Computed values

[r2SCAN] LaLu2Cu3Si3 [P-6m2], (0001) surface, another cut: surface energy per unit area = 1.59 J/m^2
[HSE06+D3] Pb3Br2F4 [P-3m1]: calculated E_g = 4.18 eV
[VASP (PBEsol)] GaP, doped with 10^15.3 cm⁻³ Be, grown at 600 °C with anion share 0.57 and 10^−1 bar of hydrogen, annealed at 550 °C (remark: an upper limit): log₁₀ of the concentration of compensating charges in cm⁻³ = 12
[r2SCAN+rVV10] (001)-oriented Ru2NiCsAs3 surface [Immm, No. 71], ISPIN = 1: WF = 1.81 eV
[r2SCAN] Al3CuTi [P4/mmm, No. 123]: magnetic moment per atom = 0.00 μ_B/atom
[r2SCAN] MoTi4SiSb2 [I4/mcm, No. 140] (remark: the magnetic order is undecided): magnetic moment per atom = 0.07 μ_B/atom
[DD-r2SCANH] BeCa2F6 [C2/c, No. 15]: energy by which the lowest direct gap exceeds the band gap with the DD-r2SCANH functional = 0.11 eV
[r2SCAN+rVV10] TaCoS4 [P21/m, No. 11]: magnetic moment per atom = 0.00 μ_B/atom
[r2SCAN] Co2MgSiC [Cmcm, No. 63]: magnetic moment per atom = 0.00 μ_B/atom
[r2SCAN] Al3Ni4Si [R3, No. 146]: magnetic moment per atom = 0.00 μ_B/atom
[r2SCAN (on a learned potential's structures, which DFT didn't relax again where its forces were small, with any size correction from that potential's own relaxations)] Sr4P6N12S [I-43m, No. 217], ion: Cu, by: interstitial, directions: 1: Cu interstitial migration barrier = 2.65 eV
[r2SCAN] Fe2SbTe3 [Pm]: largest atomic magnetic moment = 1.44 μB, saturation magnetization = 0.00 T, absolute value of the spin polarization at E_F = 0.0 %, energy change from FM to the most stable non-FM ordering = -5 meV per magnetic atom
[r2SCAN] BaTiF6 [R-3m]: self-trapping energy E_ST of a hole = 1.42 eV, energy of the self-trapped hole level above the valence band maximum = 3.55 eV, hole polaron hopping barrier = 0.04 eV
[r2SCAN+rVV10] La3AsS3 [P2221]: magnetic moment per atom = 0.00 μ_B/atom
[r2SCAN] PtAc3Ge2 [Pnma, No. 62]: ΔH_f = -0.95 eV/atom
[G0W0 from r2SCAN, with the vacuum from r2SCAN] (10-12)-oriented InSiAsO6 surface [P312, No. 149]: IP (G0W0) = 9.67 eV, E_vac − E_CBM (G_0W_0) = 4.27 eV